According to DFT-r2SCAN, the 193Ir Mössbauer resonance in IrHfSr2O6 (space group #225) has an isomer shift against Ir metal (Ir) of -1.02 mm/s and a quadrupole splitting (Ir) of 0.00 mm/s.
According to DFT-r2SCAN, the 193Ir Mössbauer resonance in In4ZnIr (space group #140) has an isomer shift against Ir metal (Ir) of -0.91 mm/s.
At the DFT-r2SCAN level, the 193Ir Mössbauer resonance in InIr2Y3 (space group #123) shows an isomer shift against Ir metal (Ir) of 1.51 mm/s.
At the DFT-r2SCAN level, the 193Ir Mössbauer resonance in IrNiY2 (space group #38) shows an isomer shift against Ir metal (Ir) of 2.34 mm/s.
According to DFT-r2SCAN, the 193Ir Mössbauer spectrum of Sc6IrZn5 (space group Cmmm) has an isomer shift against Ir metal (Ir) of 1.86 mm/s.
According to DFT-r2SCAN, the 193Ir Mössbauer spectrum of Mn2Co2RhIrAl2 (space group P-4m2) has an isomer shift against Ir metal (Ir) of 0.53 mm/s.
At the DFT-r2SCAN level, the 193Ir Mössbauer spectrum of Mg4Ir2Au (space group I4/mmm) shows an isomer shift against Ir metal (Ir) of -0.11 mm/s.
At the DFT-r2SCAN level, the 193Ir Mössbauer resonance in IrLaSiN (space group #129) shows an isomer shift against Ir metal (Ir) of 0.15 mm/s.
At the DFT-r2SCAN level, the 193Ir Mössbauer resonance in IrMnO4 (space group #65) shows an isomer shift against Ir metal (Ir) of -0.38 mm/s.
At the DFT-r2SCAN level, the 193Ir Mössbauer spectrum of ScIrGa4Al (space group P4/mmm) shows an isomer shift against Ir metal (Ir) of -0.10 mm/s.
At the DFT-r2SCAN level, the 193Ir Mössbauer resonance in IrV7 (space group #139) shows an isomer shift against Ir metal (Ir) of 2.23 mm/s.
At the DFT-r2SCAN level, the 193Ir Mössbauer resonance in InIrGe (space group #129) shows an isomer shift against Ir metal (Ir) of 0.55 mm/s.
According to DFT-r2SCAN, the 193Ir Mössbauer resonance in IrMo5V6 (space group #71) has an isomer shift against Ir metal (Ir) of 1.63 mm/s.
According to DFT-r2SCAN, the 193Ir Mössbauer resonance in Al2IrCo (space group #123) has an isomer shift against Ir metal (Ir) of 0.10 mm/s.
At the DFT-r2SCAN level, the 193Ir Mössbauer spectrum of MnNiIrAl (space group F-43m) shows an isomer shift against Ir metal (Ir) of 0.52 mm/s and a quadrupole splitting (Ir) of 0.00 mm/s.
At the DFT-r2SCAN level, the 193Ir Mössbauer resonance in IrRhZrSc (space group #216) shows an isomer shift against Ir metal (Ir) of 1.91 mm/s and a quadrupole splitting (Ir) of 0.00 mm/s.
According to r2SCAN+rVV10, the 193Ir Mössbauer resonance in IrInBr6 (space group #5) has an isomer shift against Ir metal (Ir) of -1.85 mm/s.
According to DFT-r2SCAN, the 193Ir Mössbauer resonance in IrTi2 (space group #139) has an isomer shift against Ir metal (Ir) of 1.41 mm/s.
According to DFT-r2SCAN, the 193Ir Mössbauer resonance in Pt2IrMg6 (space group #164) has an isomer shift against Ir metal (Ir) of 0.02 mm/s.
According to DFT-r2SCAN, the 193Ir Mössbauer resonance in Pt2Ir2Ni3 (space group #12) has an isomer shift against Ir metal (Ir) of 0.07 mm/s.
At the DFT-r2SCAN level, the 193Ir Mössbauer resonance in IrNiTi2 (space group #225) shows an isomer shift against Ir metal (Ir) of 2.61 mm/s and a quadrupole splitting (Ir) of 0.00 mm/s.
At the DFT-r2SCAN level, the 193Ir Mössbauer resonance in AlIrRuCr (space group #216) shows an isomer shift against Ir metal (Ir) of 0.36 mm/s.
According to DFT-r2SCAN, the 193Ir Mössbauer spectrum of ZrNiIrZn (space group I-4m2) has an isomer shift against Ir metal (Ir) of 0.85 mm/s.
At the DFT-r2SCAN level, the 193Ir Mössbauer resonance in Ir2MgSi (space group #63) shows an isomer shift against Ir metal (Ir) of -0.52 mm/s.
According to DFT-r2SCAN, the 193Ir Mössbauer resonance in Ir2Y7S2 (space group #44) has an isomer shift against Ir metal (Ir) of 2.45 mm/s.
According to DFT-r2SCAN, the 193Ir Mössbauer resonance in Ga4Pt3IrSr2 (space group #115) has an isomer shift against Ir metal (Ir) of -0.30 mm/s.
At the DFT-r2SCAN level, the 193Ir Mössbauer resonance in Sn3Pt2IrLa3 (space group #189) shows an isomer shift against Ir metal (Ir) of -0.10 mm/s.
At the DFT-r2SCAN level, the 193Ir Mössbauer resonance in Ir3CrNa4S8 (space group #166) shows an isomer shift against Ir metal (Ir) of -0.94 mm/s.
At the DFT-r2SCAN level, the 193Ir Mössbauer resonance in K2IrI6O18 (space group #148) shows an isomer shift against Ir metal (Ir) of -1.10 mm/s.
According to DFT-r2SCAN, the 193Ir Mössbauer resonance in IrRhMnO6 (space group #163) has an isomer shift against Ir metal (Ir) of -0.03 mm/s.
According to DFT-r2SCAN, the 193Ir Mössbauer resonance in IrCsHF6 (space group #1) has an isomer shift against Ir metal (Ir) of -1.70 mm/s.
At the DFT-r2SCAN level, the 193Ir Mössbauer spectrum of Mg3Ir2Ga (space group Fd-3m) shows an isomer shift against Ir metal (Ir) of 0.11 mm/s.